B2GP-PLYP-D3(BJ)//ωB97X-D3(BJ) run on gas-phase DEA channel Cr(CO)5(PH3) + e⁻ → Cr(CO)5⁻ + PH3 (remark: not checked against measurements; the double hybrid and the other functionals disagree; spin-contaminated) finished: thermochemical threshold at 0 K = 0.12 eV